First-principles data

PBEsol gives Mo2S2TeSe in Imm2 a calculated band gap of 0.00 eV.
PBEsol gives Cu9Zn2Ge in P4/mmm a density of states within about 0.4 eV of the Fermi level of 0.294 states/eV per atom.
r2SCAN gives an As dopant on a N site (As(N)) (site 8 of 8) in ordered Sc0.125In0.375Ga0.5N in Pm (sublattice concentration 1/16) a calculated widest gap near the Fermi level of 0.774 eV and a calculated gap between filled and empty levels of 0.774 eV.
HSE06 gives SrCo2GeN(100) in Cmcm (7.8-Å-thick slab) (remark: doubtful: it includes the strain energy of another functional's geometry) a surface energy of 1.39 J/m2.
HSEsol predicts that P substituting for Ge (site 3 of 10) in Ge10Si5C in Pm (1 in 20) has a density of states within about 0.4 eV of the Fermi level of 0.090 states/eV per atom.
LDA predicts that Y6Bi5Te(010) in C2/m (19.8-Å-thick slab) (remark: doubtful: it includes the strain energy of another functional's geometry) has a surface energy of 1.23 J/m2.
r2SCAN gives NbMoAs2 in Pc an elastic Debye temperature of 451.8 K.
PBEsol gives Ti6AuGa5 in Immm a lowest optical phonon at the zone centre (negative if imaginary) of 85.34 cm⁻¹.
HSE06 predicts that Li4Al2GaBSe8 in C2 has a density of 3.785 g/cm³, a mean distance to the nearest neighbour of 2.321 Å, a lattice constant a of 8.239 Å, a lattice constant b of 10.23 Å, a lattice constant c of 8.263 Å and a β of the conventional cell of 90.05 °.
r2SCAN gives a Li dopant on an Ag site (Li(Ag)) (next to 11 Ag and 1 As) in Ag8As in I4/mmm (sublattice concentration 1/24) a lattice constant a of 8.696 Å, a lattice constant c of 4.134 Å, a mean distance from the doped site to its 12 nearest neighbours of 2.879 Å and a change in volume per atom of -0.598 %.
PET-OMAD-S (machine-learned potential) gives ordered Cd0.6Zn0.4S0.4Te0.6(100) in Imm2 (4.3-Å-thick slab) a surface energy of 0.26 J/m2.
r2SCAN predicts that Sc4CoCu3(110) in P4/mmm (8.9-Å-thick slab) has a net moment of 0.08 μB/atom.
PBEsol gives BaCoO2 in P3121 a density of states within about 0.4 eV of the Fermi level of 0.585 states/eV per atom, a spin polarisation near the Fermi level of -85.22 % and a largest spin moment on one atom of 2.274 μB.
vdW-DF predicts that a sheet of Hf3S2Se2Te2 in C2 (2-layer slab) has a calculated smallest direct gap of 1.046 eV.
r2SCAN gives rock-salt ScP in Fm-3m a density of states within about 0.4 eV of the Fermi level of 0.107 states/eV per atom.
PBEsol predicts that CoPd2Al3 in P4/mmm has a bulk modulus of 176 GPa.